Computed values

Ga3B15P16O2 (P3), far pair
functional: BEEF-vdW
remark: doubtful: it includes the strain energy of another functional's geometry
pair association energy (negative favors association): -2.242 eV

tetragonal CuIr2Ta (I4/mmm), neutral V(Ir), supercell size: 32 atoms
functional: r2SCAN meta-GGA
average nearest-neighbor outward relaxation at the defect site: -0.031 Å
largest atomic shift in the host crystal: 0.073 Å